Crystal & Space group & Case & Method & Remark & Result \\
\hline
monoclinic Ga2O3 & - & C-Hf pair (C_O–Hf_Ga) & r2SCAN & the host may rearrange around C_O–Hf_Ga(+2) & binding energy (positive if they attract) (C_O(+1) + Hf_Ga(+1) → C_O–Hf_Ga(+2)) -0.49 eV \\
m-HfO2 & - & Sr-Sr pair (Sr_Hf–Sr_Hf) & r2SCAN & - & binding energy (positive if they attract) (Sr_Hf(-2) + Sr_Hf(-2) → Sr_Hf–Sr_Hf(-4)) -0.67 eV \\
monoclinic ZrO2 & - & Ge-Y pair (Ge_Zr–Y_Zr) & HSE06 & - & binding energy (positive if they attract) (Ge_Zr(+1) + Y_Zr(-1) → Ge_Zr–Y_Zr(0)) 0.62 eV; binding energy (positive if they attract) (Ge_Zr(0) + Y_Zr(-1) → Ge_Zr–Y_Zr(-1)) 0.30 eV; binding energy (positive if they attract) (Ge_Zr(-2) + Y_Zr(-1) → Ge_Zr–Y_Zr(-3)) -0.22 eV \\
quartz (SiO2) & #154 & B-Ga pair (B_Si–Ga_Si) & HSE06 & - & binding energy (positive if they attract) (Fermi level at mid-gap) -0.99 eV; binding energy (positive if they attract) (Fermi level at the conduction band's bottom) -0.99 eV \\